Calculated properties

| compound | system | method | remark | segregation energy from its most stable site in bulk Rh (negative if bound) (most stable site) [eV] |
|---|---|---|---|---|
| P-decorated Σ3(112)/[1-10] STGB in fcc-Rh | 1.41 solute atoms/nm² | DFT (r2SCAN) | this method missed its lab check | -1.41 |